1. amorphous InGaZnO4, H atom (of a hydroxyl; nearest O at 0.986 and 1.73 Å; its O has Ga at 2.01 Å (which has 5 O), In at 2.18 Å (4 O)) at interstitial H (charge -1; as a hydroxyl; nearest metals Zn at 2.3 Å, Ga at 2.3 Å, In at 2.6 Å, Ga at 2.7 Å and Ga at 3.2 Å): r²SCAN (remark: such values missed their lab check, which had only other elements; a learned potential made the glass; it may ionize in a larger cell; metals trap two of the electrons, and in HSE06 such forms are almost never as stable as charge +1; includes a lasting rearrangement of the glass) quadrupole coupling C_Q of ²H 0.226 MHz, field-gradient asymmetry η 0.07